First-principles data

When tetragonal Au4KGe2 [I4/mcm] is calculated with PBE, the energy of formation is -0.13 eV/atom.

When the (100) facet of tetragonal CuLaOTe [P4/nmm] (6.2 Å film) is calculated with PBEsol, the ionization energy is 3.08 eV.

When the (010) facet of orthorhombic AlGa2N3 [Imm2] (18.9 Å film) is calculated with PBEsol, the electron affinity is 3.79 eV.

We ran PBEsol on tetragonal NiPtFeMn [P4mm] and found that its density of states within about 0.2 eV of the Fermi level is 0.756 states/eV per atom, its mean Fermi velocity is 3.540 10⁵ m/s, its spin polarisation near the Fermi level is -35.71 % and its largest spin moment on one atom is 3.334 μB.

We ran PET-OMat-S (machine-learned potential) on neutral v_Ga in CuAu-ordered Ga2PAs (32-atom cell, from the pure elements) and found that its defect formation energy is 3.44 eV.

When Br_S (site 4 of 4) in 6R-TaS2 (1 in 16) is calculated with PET-OMAD-S (machine-learned potential) (remark: doubtful: it includes the strain energy of another functional's geometry), the substitution energy is -0.01 eV.

We ran LDA on trigonal Pb2SbAs3O12 [P312] (remark: doubtful: it includes the strain energy of another functional's geometry) and found that its energy of formation is -1.66 eV/atom.

We ran HSE06@PBE on SiGeO4 [Pnc2] and found that its calculated widest gap near the Fermi level is 5.326 eV and its calculated gap between filled and empty levels is 5.326 eV.

When the (001) facet of fcc Ni (21.1 Å film) is calculated with r²SCAN (remark: doubtful), the density of states at the Fermi level is 1.203 states/eV per atom.

When Sc3InGa2N6 [C2/m] is calculated with MACE-MPA-0 (machine-learned potential), the bulk modulus is 185 GPa.

When neutral v_Ga (site 3 of 3) in a sheet of GaTe (36-atom cell, Te-rich) is calculated with PBE (remark: doubtful: it includes the strain energy of another functional's geometry), the defect formation energy is 1.71 eV.

When the (11-20) facet of rhombohedral AlLiS2 [R3m] (11.3 Å film) is calculated with r²SCAN, the ionization energy is 6.23 eV.